* VRu₂Rh₈ in C2/m: r²SCAN L* value 91, a* coordinate in CIELAB color space 0.00, CIELAB b* (+ yellow, − blue) 1, metric chroma C*ab 1